DFT results

Within r²SCAN+D3(BJ), AuAlGa [F-43m] (remark: doubtful: it includes the strain energy of another functional's geometry) is found to have an alloy formation enthalpy from the Fm-3m parent compounds AuGa<sub>2</sub> and AuAl<sub>2</sub> of -0.132 meV per atom.